When ZnCd2SeTe2 (100) (space group Cmc21) (film thickness 6.6 Å) is calculated with r2SCAN+D3(BJ)-ATM, the electron affinity (EA) is 3.63 eV.
When TlBa2PCl2 (11-20) (space group P-6m2) (film thickness 8.9 Å) is calculated with r²SCAN, the electron affinity (EA) is 2.15 eV.
When PbSr4Se5 (100) (space group I4/m) (film thickness 9.8 Å) is calculated with BEEF-vdW, the electron affinity (EA) is 2.42 eV.
When the (11-20) surface of CaAg2Se2 (space group P-3m1) (8.6 Å film) is calculated with r2SCAN+D4, the electron affinity (EA) is 3.62 eV.
We ran GAM on AlKFr2Cl6 (110) (space group Fm-3m) (film thickness 11.2 Å) and found that its electron affinity (EA) is 2.34 eV.
We ran WC on ordered In0.25Al0.75As0.75Sb0.25 (11-20) (space group R3m) (film thickness 10.4 Å) and found that its electron affinity (EA) is 4.24 eV.
We ran HSE03 on AuSrAs (110) (space group I41md) (film thickness 7.7 Å) and found that its electron affinity (EA) is 3.37 eV.
When strontium hexafluorogermanate (110) (space group Fm-3m) (film thickness 8.9 Å) is calculated with WC, the electron affinity (EA) is 3.06 eV.
We ran r²SCAN on the (010) surface of In3GaP3Sb (space group Amm2) (8.4 Å film) and found that its electron affinity (EA) is 4.12 eV.
When the (11-20) surface of SrBi2O6 (space group P-31m) (11.2 Å film) is calculated with PBEsol, the electron affinity (EA) is 6.20 eV.
We ran rev-vdW-DF2 on ordered In0.4Ga0.6As0.4Sb0.6 (100) (space group Imm2) (film thickness 4.3 Å) and found that its electron affinity (EA) is 4.10 eV.
When the (11-20) surface of InAlSbAs (space group P3m1) (4.3 Å film) is calculated with HSE06, the electron affinity (EA) is 3.44 eV.
We ran HSE06 on PtNa2S2 (010) (space group Immm) (film thickness 16.5 Å) and found that its electron affinity (EA) is 4.42 eV.
When the (001) surface of KICl2 (space group C2/c) (4.3 Å film) is calculated with r2SCAN+D3(BJ)-ATM+SOC, the electron affinity (EA) is 3.76 eV.
When Zn2Cd2KAs3 (11-20) (space group R-3m) (film thickness 8.4 Å) is calculated with HSE06, the electron affinity (EA) is 3.25 eV.
We ran PBEsol on the (11-20) surface of KUF6 (space group R-3) (11.5 Å film) and found that its electron affinity (EA) is 5.66 eV.
When Cd2Cs2SPo2 (010) (space group C2/m) (film thickness 9.4 Å) is calculated with HSE06, the electron affinity (EA) is 2.85 eV.
We ran HSE06 on the (100) surface of MgHgTe2 (space group Pmn21) (9.2 Å film) and found that its electron affinity (EA) is 3.70 eV.
When CuAuSeS3 (001) (space group P21/m) (film thickness 7.6 Å) is calculated with HSE03+SOC, the electron affinity (EA) is 4.25 eV.
We ran r2SCAN+D3(BJ) on a sheet of WMoS3Se (space group C2/m) (2 layers) and found that its electron affinity (EA) is 4.41 eV.
We ran SCAN on B2NP (110) (space group Pmc21) (film thickness 12.5 Å) and found that its electron affinity (EA) is 4.09 eV.
We ran rev-vdW-DF2 on a sheet of MgBi2Te4 (space group R-3m) (1 layer) and found that its electron affinity (EA) is 4.27 eV.
We ran r2SCAN+rVV10 on a 2D sheet of arsenious oxide (space group C2) (number of layers: 1) and found that its electron affinity (EA) is 1.75 eV.
When silicon(IV) oxide (001) (space group P21/c) (film thickness 4.1 Å) is calculated with HSE06, the electron affinity (EA) is 2.17 eV. As measured, SiO2 (amorphous) has an electron affinity of 0.9 eV (298 K).